Simulation summary

Q: What does HSE12 give for Cu4Ge2TeSSe4 [Cm]?
A: The calculated smallest direct gap is 1.271 eV.

Q: What does WC give for Hf4ZrMn5 [P4/mmm] (spins ferromagnetic)?
A: The magnetic moment is 0.3 μB/atom.